First-principles data

compound & space group & case & theory & result \\
\hline
tetragonal Pd$_{5}$SnSe$_{2}$ & I4/mmm & -3% biaxial strain in the (001) plane & rev-vdW-DF2 & electronic density of states near the Fermi level (within about 0.2 eV) 0.350 states/eV per atom \\
tetragonal SrAg$_{2}$PbS$_{4}$ & I-42m & +0.75% uniaxial strain along [100] & HSE06 & electronic density of states near the Fermi level (within about 0.2 eV) 0.499 states/eV per atom; strain energy 0.339 meV atom⁻¹; uniaxial normal stress (compression negative) 0.596 GPa \\
trigonal WTiS$_{2}$Se$_{2}$ & P3m1 & - & r2SCAN+D3(BJ) & electronic density of states near the Fermi level (within about 0.2 eV) 0.264 states/eV per atom \\
hexagonal Zr$_{3}$Ta$_{3}$SiAs$_{2}$ & P-62m & - & MS-PBEl & electronic density of states near the Fermi level (within about 0.2 eV) 1.094 states/eV per atom \\